RS-DDH run on triclinic C₁₃H₁₂N₂O₂ [P1̄, No. 2], ε_biax = +2.4% in the (001) plane, all other strains zero finished: calculated minimum direct band gap = 5.580 eV
DFT (PBEsol) run on monoclinic ordered Cd₀.₄Zn₀.₆Se₀.₆Te₀.₄ [Cm, No. 8], fixed Mg₂Zn₃Se₃Te₂ cell finished: calculated minimum direct band gap = 0.671 eV
HSE06 hybrid DFT run on trigonal ordered Cd₀.₈₇₅Hg₀.₁₂₅S₀.₇₅Se₀.₂₅ [P3m1, No. 156] finished: calculated minimum direct band gap = 1.191 eV
r2SCAN meta-GGA run on tetragonal Au₂SrO₂ [I4₁/amd, No. 141] finished: calculated minimum direct band gap = 1.824 eV